{"formula": "MgCd3Zn3Te7", "sg": "R3m", "xc": "r2SCAN", "remark": "without LO-TO splitting", "highest optical phonon frequency at Γ [cm⁻¹]": 280}
{"formula": "Ti2Pd3Ag", "sg": "P4mm", "xc": "PBEsol", "remark": "without LO-TO splitting", "highest optical phonon frequency at Γ [cm⁻¹]": 259}
{"formula": "Nb3Si5As", "sg": "C2", "xc": "LDA", "E_f [eV per atom]": -0.6}
{"formula": "BaPdLiGa", "sg": "R3m", "xc": "r2SCAN", "wavenumber of the lowest-lying optical phonon at the Brillouin zone centre (negative if imaginary) [cm⁻¹]": 39.65}
{"formula": "Rb2SrO2", "sg": "P-3m1", "xc": "HSE06", "calculated bandgap [eV]": 1.0}
{"formula": "rhombohedral barium bismuthate", "case": "biaxially strained by +2.25% in the (11-20) plane", "xc": "r2SCAN+rVV10", "remark": "doubtful: the cells may differ in a second way, such as a distortion that only some of them made, so their differences needn't come from the stated change", "calculated bandgap [eV]": 0.3}
{"formula": "FeIr4", "sg": "R-3m", "xc": "r2SCAN", "density [g/cm³]": 19.75, "average nearest-neighbor distance [angstrom]": 2.651, "lattice constant a [angstrom]": 2.707, "c lattice constant [angstrom]": 32.76, "mean bond length between the Fe site and its 12 nearest neighbours [angstrom]": 2.663}
{"formula": "BaRaPdO3", "sg": "C2/c", "xc": "PBEsol", "remark": "doubtful: the cell and its end members may not have kept one structure", "ΔH_mix relative to Ra2PdO3 (Immm) and Ba2PdO3 (Immm) [meV per atom]": 5.367}
{"formula": "RuPtAgAl3", "sg": "Amm2", "xc": "HSE06", "E_f [eV per atom]": -0.5}
{"formula": "YZnGa3", "sg": "I4mm", "xc": "vdW-DF3-opt1", "calculated bandgap [eV]": 0.0}
{"formula": "ZrNbAlC", "sg": "P-3m1", "xc": "r2SCAN", "V/N [Å3/atom]": 16}
{"formula": "Ca2Zn3", "sg": "Immm", "xc": "LDA", "electronic density of states near the Fermi level (within about 0.2 eV) [states/eV per atom]": 0.550}
{"formula": "HfZrMoRh", "sg": "P4mm", "xc": "r2SCAN", "intrinsic resistivity at 300 K [micro-ohm cm]": 27}
{"formula": "Ru2CO", "sg": "R3m", "xc": "HSE06", "calculated bandgap [eV]": 1.1}
{"formula": "CaCdPH", "sg": "P63mc", "xc": "LDA", "CBM effective mass [mₑ]": 0.44}
{"formula": "BaMg2InGa", "sg": "I4mm", "xc": "AM05", "V/N [Å3/atom]": 27}